First-principles data

At the r2SCAN+rVV10 level, a Hf atom (in C7H14HfN3; bonded to 3 N and 5 C, and to O of the surface) of the adsorbed product of the step O-Hf(C5H5)(NMe2)2* + N2H4 → O-Hf(C5H5)(NMe2)(NHNH2)* + HNMe2 (earlier: HfCp(NMe2)3 binds at O-H and loses NMe2 as HNMe2) on α-cristobalite SiO2(101) surface with 4.9 single silanol groups per nm² (surface coverage 0.61 nm⁻²) (remark: the product may have lower forms) shows a Hf-N bond length (min) of 2.07 Å, a longest Hf–N bond length of 2.31 Å, a Hf-C bond length (min) of 2.49 Å, a longest Hf–C bond length of 2.53 Å, an adsorbate–surface Hf–O bond length of 1.97 Å and a z coordinate relative to the highest non-hydrogen atom of the slab without adsorbate of 1.5 Å.